{"compound": "wurtzite-structure AlN with 33.3% of its cation sites occupied by Sc", "system": "stress-free, one quasi-random Al32Sc16N48 cell", "method": "HSE06", "longitudinal sound speed along c at open circuit [km/s]": 8.83}
{"compound": "aqueous-phase Si-C bond scission by acidic hydrolysis (H3O⁺) in the Si(CH2SiH3)2F-CH2SiH3 cluster model of SiC or SiCO", "system": "3 further explicit waters, etchant at 1 mol/L, direct path with no adduct", "method": "PBE0-D3(BJ)/SMD//B3LYP-D4", "remark": "this method missed its lab check; probably too high, as the hydronium must stay beside the bond", "Gibbs energy of the reactant complex relative to the separated reactants (25 °C) [kJ/mol]": 38.2, "Gibbs energy of the first transition state relative to the separated reactants (2 H transfers, 25 °C) [kJ/mol]": 163.9, "Gibbs energy of the intermediate relative to the separated reactants (with the bond whole, 25 °C) [kJ/mol]": 158.7, "Gibbs energy of the product complex relative to the separated reactants (25 °C) [kJ/mol]": -41.3}
{"compound": "non-polar orthorhombic (Pbcn) HfO2 with uncompensated vacancies on 1.56% of the O sites", "system": "clamped to the polar phase's (001) plane at -2% biaxial strain, in its own lowest orientation, Hf32O63 cell", "method": "LDA", "remark": "not checked against measurements", "shortest edge of the pseudocubic cell [Å]": 4.877, "middle edge of the pseudocubic cell [Å]": 5.078, "longest edge of the pseudocubic cell [Å]": 5.646}
{"compound": "β-gallium sesquioxide", "space_group": "No. 12", "system": "Mn_i center", "method": "r2SCAN", "remark": "a lower state may be missing", "unpaired electrons (charge +4)": 3, "unpaired electrons (charge +2)": 5, "unpaired electrons (charge +1)": 4, "local moment on the Mn atom (charge +4, in its PAW sphere) [μB]": 2.79, "local moment on the Mn atom (charge +2, in its PAW sphere) [μB]": 4.33, "local moment on the Mn atom (charge +1, in its PAW sphere) [μB]": 3.82}
{"compound": "Si2Cl6/anatase TiO2(101) adsorption system with a bare substrate", "system": "coverage 0.86 per nm², intact", "method": "r2SCAN+rVV10", "remark": "at best metastable, as a reacted form is lower in r2SCAN+rVV10", "deformation energy of the surface [eV]": 0.05, "deformation energy of the adsorbate [eV]": 0.19, "interaction energy of the deformed adsorbate and surface [eV]": -1.08, "nonlocal dispersion term of the adsorption energy [eV]": -0.57}
{"compound": "non-crystalline Al2O3 with 7.2 surface OH groups per square nanometer", "system": "MoCl5 adsorbed on a full inhibitor layer of butanoic acid (bound by nPrCOOH + OH* → C4H7O2* + H2O; 4.5 per nm²), less one molecule per cell,, 1.11 nm² cell", "method": "transition-state theory on r2SCAN+rVV10", "remark": "not checked against measurements; one patch of a glass that a learned potential made; the reference layer relaxed to a lower form; the slab has a lower form; with estimated vibrations", "Arrhenius activation energy of molecular desorption (400 °C) [eV]": 1.45, "log10 of the prefactor of molecular desorption in s⁻¹ (400 °C)": 17.2, "log10 of the rate constant of molecular desorption in s⁻¹ (250 °C)": 3.2, "log10 of the rate constant of molecular desorption in s⁻¹ (400 °C)": 6.3, "log10 of the rate constant of molecular desorption in s⁻¹ (550 °C)": 8.3}
{"compound": "wurtzite-structure AlN containing 6.25 at.% zinc and 2.08 at.% molybdenum relative to total cations", "system": "stress-free, one quasi-random Al44Zn3MoN48 cell, single domain", "method": "r2SCAN", "remark": "not checked against measurements", "piezoelectric constant e33 [C/m²]": 1.48, "piezoelectric constant e31 [C/m²]": -0.58, "piezoelectric constant e15 [C/m²]": -0.28, "piezoelectric constant e31,f of a clamped film [C/m²]": -1.02}
{"compound": "amorphous In-Zn-O with In:Zn = 1:5", "system": "Zn atom (bonded to 4 O; 2.57 Å from the defect) at interstitial H (charge +1; as a hydroxyl; nearest metals Zn at 2.5 Å, Zn at 2.5 Å, Zn at 2.5 Å, Zn at 2.6 Å and Zn at 2.7 Å)", "method": "r2SCAN", "remark": "not checked against measurements; a learned potential made the glass; without the cell's charged background, about 0.2 eV higher per unit of positive charge; with the core hole its sign may differ", "initial-state Zn 1s binding-energy shift (relative to its element's mean in the defect-free film) [eV]": 0.01, "initial-state Zn 1s binding-energy shift (relative to the same atom without the defect) [eV]": 0.43}
{"compound": "H out-diffusion at the stepped Ru(10-15) surface", "system": "1.0 H atoms/nm², from its most stable site up to 2.15 Å deep to that on the surface", "method": "r2SCAN+rVV10 on rescaled rev-vdW-DF2 geometries", "overall barrier (without zero-point energy) [eV]": 0.26}
{"compound": "H_i in a-In-Ga-Zn-O (In:Ga:Zn = 5:1:6)", "method": "DD-PBE0", "remark": "a learned potential made the glass; not checked against measurements; only 8 of 28 sites gave a value; in r2SCAN it would probably ionise first at some sites; a larger cell would probably lower r2SCAN's barrier at most sites", "standard deviation over sites of the lowest single-hop barrier (charge -1, from H on metal to a hydroxyl) [eV]": 0.23}
{"compound": "O3 on the TiN(111) surface passivated by 1 ML of oxygen in the next nitrogen lattice sites, a third of it O-H groups and the rest bare O", "system": "coverage 1.08 per nm², intact", "method": "r2SCAN+rVV10", "remark": "an idealized termination; at best metastable, as a reacted form is lower in r2SCAN+rVV10; a bond of the surface opens", "deformation energy of the surface [eV]": 3.57, "deformation energy of the adsorbate [eV]": 1.59, "interaction energy of the deformed adsorbate and surface [eV]": -8.93, "nonlocal dispersion term of the adsorption energy [eV]": -0.05, "zero-point energy change on adsorption [eV]": 0.04, "highest harmonic wavenumber of the adsorbate [cm-1]": 918}
{"compound": "amorphous SiO2 with 4.1 OH per nm²", "system": "MoO2Cl2 adsorbed on a full inhibitor layer of hexamethyldisilazane (bound by SiMe3(NHSiMe3) + H* → SiC3H9* + SiC3H11N; 2.8 per nm²), less one molecule per cell,, 1.45 nm² cell, gas at 10 Pa", "method": "transition-state theory on r2SCAN+rVV10", "remark": "not checked against measurements; one patch of a glass that a learned potential made; the slab has a lower form; with estimated vibrations", "log10 of the equilibrium fractional coverage by the intact molecule, ignoring reactions (400 °C)": -9.4}
{"compound": "tetragonal (P42/nmc) ZrO2 with In on 6.25% of the cation sites and Ta on 6.25% of the cation sites", "system": "stress-free, one quasi-random Zr28In2Ta2O64 cell", "method": "HSE06 on r2SCAN+rVV10 geometries", "remark": "not checked against measurements", "calculated band gap (counting any defect levels) [eV]": 5.48}
{"compound": "SiGe (F-43m) with P on 0.926% of the Ge sites (2.2×10²⁰ cm⁻³)", "system": "ordered alloy, periodic array of neutral dopants, at the undoped r2SCAN lattice, no spin-orbit coupling", "method": "LAK on r2SCAN geometries", "remark": "not checked against measurements", "Fermi level above the conduction band edge [eV]": 0.098}
{"compound": "the gas-phase dissociative electron attachment e⁻ + TiMeF3 → TiF3⁻ + CH3", "method": "r2SCAN-D4//ωB97X-D3(BJ)", "remark": "not checked against measurements", "thermochemical threshold energy at 0 K [eV]": 1.67}
{"compound": "isolated system of one neutral molybdenum atom and one neutral technetium atom", "system": "lowest electronic state found, relative to the separate atoms", "method": "scalar-relativistic ωB97M-V", "remark": "not checked against measurements", "interaction energy (0.3 Å apart) [eV]": 10719.3, "interaction energy (0.35 Å apart) [eV]": 7311.9, "interaction energy (0.4 Å apart) [eV]": 5160.6, "interaction energy (0.45 Å apart) [eV]": 3619.0, "interaction energy (0.5 Å apart) [eV]": 2613.3, "interaction energy (0.6 Å apart) [eV]": 1475.8}